First-principles data

- interstitial H at the coincidence interface of B20 CoSi(001) with TiN(001), A = 0.77 nm² per solute, coincidence lattice of 4:9 surface meshes, azimuthal rotation 0°, TiN strained by -2.4% and -2.4%: DFT-r2SCAN (remark: not checked against measurements; an idealized interface, with no sites tried inside the TiN; the host has moments that may be an artifact; the interface was relaxed in a higher electronic state) E_seg,FS (interstitial site in bulk CoSi, solute on the CoSi fracture surface, negative if favourable) -1.29 eV